* chondrodite (Mg5Si2O8F2): r2SCAN + spin-orbit coupling spin splitting of the valence band 0.00 meV, valence-band linear Rashba/Dresselhaus spin-splitting coefficient 0.00 eV Å, spin splitting ΔCB 0.00 meV, spin-splitting coefficient αCB 0.00 eV Å
* BaSc2O7B2 (R32, #155): DFT (r2SCAN) mean Bader basin volume V_Bader of Ba 25.3 Å^3, mean Bader basin volume V_Bader of Sc 10.5 Å^3, mean Bader basin volume V_Bader of B 1.7 Å^3, mean Bader basin volume V_Bader of O 19.5 Å^3